DFT results

At the r2SCAN level, orthorhombic Ti-Nb-In compound Ti3Nb2In3 (space group Immm) shows a field gradient Vzz (Nb) of 3.50 ×10²¹ V/m², a field gradient's asymmetry (Nb) of 0.16, a quadrupole coupling size (Nb) of 27.1 MHz and a highest NQR line (Nb) of 4.50 MHz.